Crystal & Symmetry & Case & Theory & Remark & Result \\
\hline
hexagonal AlCu6Pt & P-6m2, #187 & - & r2SCAN meta-GGA & - & theoretical density 10.14 g/cm^3; mean NN distance 2.568 Å; cell length a 5.192 Å; unit cell dimension c 4.233 Å; ⟨d⟩ from the Al site to its 12 NNs 2.597 Å \\
Fe11Si5 & Pm-3m & - & DFT (PBEsol) & - & c44 167.2 GPa; largest on-site spin moment 2.561 μB; Poisson's ratio (Voigt–Reuss–Hill average) 0.290; longitudinal sound speed in the polycrystalline material 7.547 km/s; polycrystalline shear wave velocity 4.101 km/s; Debye temperature Θ_D from the average sound velocity 623.9 K \\
AgNi2IO6 & R3 & +2% biaxial strain in the (0001) plane, other dimensions held & HSE06 hybrid DFT & not the ground state & magnetization M 0.40 μB/atom \\
K2TaAlO6 & P4/mmm & P4/mmm order with 33% unlike pairs & HSE06 hybrid DFT & doubtful: it includes the strain energy of another functional's geometry & energy relative to the Fm-3m ordering 24.33 meV/atom \\
monoclinic Cl8Pd4SeTe3 & Cm, #8 & - & r2SCAN+D3(BJ) & - & mean atomic volume 23.2 Å³ per atom \\
monoclinic La4PSnTe2 & P2/m, #10 & - & DFT (PBEsol) & - & lowest zone-center optical phonon frequency (negative if imaginary) 61.84 cm-1 \\
hexagonal Au2V & P6/mmm, #191 & - & r2SCAN meta-GGA & not the ground state; doubtful & c13 72.81 GPa; c33 428.9 GPa; c44 22.40 GPa; Poisson's ratio (Voigt–Reuss–Hill average) 0.386; longitudinal sound speed in the polycrystalline material 4.035 km/s; polycrystalline shear wave velocity 1.742 km/s \\
orthorhombic Cd3Mg2Se4Te & Imm2, #44 & - & DFT (PBEsol) & - & formation energy -0.78 eV/atom \\
hexagonal ClI3Mo & P63mc, #186 & - & B1WC & - & magnetization M 0.40 μB/atom \\
hexagonal GaSSeTl & P63mc, #186 & - & MACE-MPA-0+D3(BJ) (machine-learned potential) & - & bulk elastic modulus 29 GPa \\
hexagonal Mn3SiU2 & P63/mmc, #194 & - & r2SCAN meta-GGA & doubtful & electronic DOS in a window of about ±0.4 eV centered on the Fermi energy 1.034 states/eV per atom; spin polarization near the Fermi level -31.50 %; largest on-site spin moment 2.133 μB \\
tetragonal IrNi2PtTi2Tl2 & P-4m2, #115 & - & r2SCAN meta-GGA & - & mean atomic volume 15.7 Å³ per atom \\